DFT results

At the r2SCAN+rVV10 level, GaN(10-10), with one NH2 on each top Ga and one H on each top N, after adsorbing 4.1 HCl per nm² (0.99 nm² cell) shows a shift of the vacuum level from the unmodified surface (against the potential deep in the slab) of 2.46 eV.